formula & symmetry & case & functional & result \\
\hline
8-manganese tetraphosphide & #15 & - & r2SCAN & average atomic basin volume of manganese from Bader analysis 9.9 Å³; average atomic basin volume of phosphorus from Bader analysis 15.6 Å³ \\
cubic Pb$_{2}$GdAl$_{3}$O$_{8}$ & #224 & Mössbauer signal from 155Gd nuclei & r2SCAN & Gd isomer shift relative to the SmPd$_{3}$ source 0.60 mm/s; Gd quadrupole coupling constant -8.30 mm/s; electric field gradient (EFG) V$_{zz}$ at gadolinium nuclei -18.8 ×10²¹ V/m²; EFG asymmetry (Gd) 0.00 \\
monoclinic CaYAuTe$_{3}$ & #11 & - & r²SCAN+rVV10 & single-crystal elastic constant C46 1.6 GPa \\
MgGa2Al & Pnma & - & r2SCAN & theoretical energy band gap 0.0 eV \\